La2YNi in No. 62 was studied in r2SCAN meta-GGA, where its crystal elongation from the Wulff construction equals 1.08, its flatness of the Wulff construction equals 1, its proportion of the equilibrium particle surface occupied by the dominant facet type equals 19 %, its mean surface energy of the equilibrium morphology equals 0.88 J m⁻², its formation energy of a 5-nanometer particle equals 0.039 eV/atom and its sphericity Ψ of the equilibrium particle shape equals 0.97.
Y6SbS4 in Cmcm was studied in r2SCAN meta-GGA, where its crystal elongation from the Wulff construction equals 1.13, its flatness of the Wulff construction equals 1.079, its proportion of the equilibrium particle surface occupied by the dominant facet type equals 50 %, its mean surface energy of the equilibrium morphology equals 0.83 J m⁻², its formation energy of a 5-nanometer particle equals -1.742 eV/atom and its sphericity Ψ of the equilibrium particle shape equals 0.87.
Within r2SCAN meta-GGA, TiNb4C4 in I4/m is found to have a crystal elongation from the Wulff construction of 1, a flatness of the Wulff construction of 1.088, a proportion of the equilibrium particle surface occupied by the dominant facet type of 60 %, a mean surface energy of the equilibrium morphology of 2.04 J m⁻², a formation energy of a 5-nanometer particle of -0.506 eV/atom and a sphericity Ψ of the equilibrium particle shape of 0.83.
Within r2SCAN meta-GGA, Ta4Ga2C in Pbam is found to have a crystal elongation from the Wulff construction of 1, a flatness of the Wulff construction of 1.01, a proportion of the equilibrium particle surface occupied by the dominant facet type of 26.9 %, a mean surface energy of the equilibrium morphology of 2.43 J m⁻², a formation energy of a 5-nanometer particle of -0.083 eV/atom and a sphericity Ψ of the equilibrium particle shape of 0.95.
Tb2Ni2Sn in No. 127 was studied in r2SCAN+rVV10, where its crystal elongation from the Wulff construction equals 1, its flatness of the Wulff construction equals 1.06, its proportion of the equilibrium particle surface occupied by the dominant facet type equals 38.8 %, its mean surface energy of the equilibrium morphology equals 1.46 J m⁻², its formation energy of a 5-nanometer particle equals -0.394 eV/atom and its sphericity Ψ of the equilibrium particle shape equals 0.96.
Zn2AuAlS4 in No. 121 was studied in r2SCAN+rVV10, where its crystal elongation from the Wulff construction equals 1.09, its flatness of the Wulff construction equals 1, its proportion of the equilibrium particle surface occupied by the dominant facet type equals 50 %, its mean surface energy of the equilibrium morphology equals 0.57 J m⁻², its formation energy of a 5-nanometer particle equals -0.748 eV/atom and its sphericity Ψ of the equilibrium particle shape equals 0.93.
Ta2VO6 in No. 136 was studied in r2SCAN meta-GGA, where its crystal elongation from the Wulff construction equals 1.29, its flatness of the Wulff construction equals 1, its proportion of the equilibrium particle surface occupied by the dominant facet type equals 49 %, its mean surface energy of the equilibrium morphology equals 1.35 J m⁻², its formation energy of a 5-nanometer particle equals -2.845 eV/atom and its sphericity Ψ of the equilibrium particle shape equals 0.91.
Within r2SCAN meta-GGA, orthorhombic lanthanum yttriate in No. 62 is found to have a crystal elongation from the Wulff construction of 1.03, a flatness of the Wulff construction of 1.06, a mean surface energy of the equilibrium morphology of 1.163 J m⁻², a formation energy of a 5-nanometer particle of -3.619 eV/atom and a sphericity Ψ of the equilibrium particle shape of 0.93.
Within r2SCAN+rVV10, K2WO4 in C2/m is found to have a crystal elongation from the Wulff construction of 1.06, a flatness of the Wulff construction of 1.156, a proportion of the equilibrium particle surface occupied by the dominant facet type of 27 %, a mean surface energy of the equilibrium morphology of 0.37 J m⁻², a formation energy of a 5-nanometer particle of -2.335 eV/atom and a sphericity Ψ of the equilibrium particle shape of 0.93.
Within r2SCAN+rVV10, Cu2MgSiSe3S in No. 8 is found to have a crystal elongation from the Wulff construction of 1 and a proportion of the equilibrium particle surface occupied by the dominant facet type of 22 %.
Within r2SCAN+rVV10, ZnGaSnSb3 in No. 44 is found to have a crystal elongation from the Wulff construction of 1.03, a flatness of the Wulff construction of 1.007, a proportion of the equilibrium particle surface occupied by the dominant facet type of 25 %, a mean surface energy of the equilibrium morphology of 0.65 J m⁻², a formation energy of a 5-nanometer particle of 0.060 eV/atom and a sphericity Ψ of the equilibrium particle shape of 0.97.
Within r2SCAN+rVV10, Sr2MgUO6 in P21/c is found to have a crystal elongation from the Wulff construction of 1.02, a flatness of the Wulff construction of 1.01, a proportion of the equilibrium particle surface occupied by the dominant facet type of 16 %, a mean surface energy of the equilibrium morphology of 1.31 J m⁻², a formation energy of a 5-nanometer particle of -3.215 eV/atom and a sphericity Ψ of the equilibrium particle shape of 0.959.
strontium zincate (SrZnO2) in No. 62 was studied in r2SCAN+rVV10, where its crystal elongation from the Wulff construction equals 1.02, its flatness of the Wulff construction equals 1.022, its proportion of the equilibrium particle surface occupied by the dominant facet type equals 38 %, its mean surface energy of the equilibrium morphology equals 1.12 J m⁻², its formation energy of a 5-nanometer particle equals -2.253 eV/atom and its sphericity Ψ of the equilibrium particle shape equals 0.91.
MgTi in Cmme was studied in r2SCAN meta-GGA, where its crystal elongation from the Wulff construction equals 1, its flatness of the Wulff construction equals 1.263, its proportion of the equilibrium particle surface occupied by the dominant facet type equals 26 %, its mean surface energy of the equilibrium morphology equals 1.36 J m⁻², its formation energy of a 5-nanometer particle equals 0.241 eV/atom and its sphericity Ψ of the equilibrium particle shape equals 0.93.
Within r2SCAN+rVV10, HfTaSi in No. 139 is found to have a crystal elongation from the Wulff construction of 1, a flatness of the Wulff construction of 1.05, a proportion of the equilibrium particle surface occupied by the dominant facet type of 48 %, a mean surface energy of the equilibrium morphology of 2.57 J m⁻², a formation energy of a 5-nanometer particle of -0.354 eV/atom and a sphericity Ψ of the equilibrium particle shape of 0.94.
Within r2SCAN+rVV10, SrAg6Si2 in No. 123 is found to have a crystal elongation from the Wulff construction of 1, a flatness of the Wulff construction of 1.05, a proportion of the equilibrium particle surface occupied by the dominant facet type of 41 %, a mean surface energy of the equilibrium morphology of 1.168 J m⁻², a formation energy of a 5-nanometer particle of 0.018 eV/atom and a sphericity Ψ of the equilibrium particle shape of 0.96.